Computed values

Crystal; Space group; System; lab value; Functional; Work function [eV]
CuAsTe; Pbcn; (100) surface; -; DFT-r2SCAN; 4.37
Hf₆Zn₇; R3̄m, #166; (011̄2) slab; -; DFT-r2SCAN; 3.83
MnB; Cmcm; (101) surface; -; DFT-r2SCAN; 4.87
NiAgBi₂; P3̄m1, #164; (0001) slab, spin polarization neglected; -; r2SCAN+rVV10; 3.89
Y₃Si; Pnma, #62; (011) slab; -; DFT-r2SCAN; 3.09
Na₁₃Pb₂; P1̄, #2; (001) slab; -; DFT-r2SCAN; 2.52
ZrNb₂C₂; C2/c, #15; (131) slab; -; DFT-PBEsol; 3.80
MnCo; Pm3̄m, #221; (110) slab; -; DFT-r2SCAN; 4.35
MgPt2Si2; P21/m; (100) surface; -; DFT-r2SCAN; 3.34
CuHgTe₂; I4̄2d, #122; (110) slab; -; r2SCAN+rVV10; 5.36
cubic Sc₃In; -; (111) slab; -; DFT-r2SCAN; 3.82
Hf₂Ni; I4/mcm, #140; (301) slab, spin polarization neglected; -; DFT-r2SCAN; 3.76
orthorhombic NiGe; Pnma; (011) surface, no spin; -; DFT-r2SCAN; 4.74
MnGaSi; I4/mmm, #139; (001) slab, spin polarization neglected; -; DFT-r2SCAN; 3.54
Ru₃PdGa₄; P4/mmm, #123; (001) slab; -; DFT-r2SCAN; 3.76
orthorhombic PtSi; Pnma; (210) surface; PtSi (Pnma): work function = 5.4 eV (300 K); DFT-r2SCAN; 5.23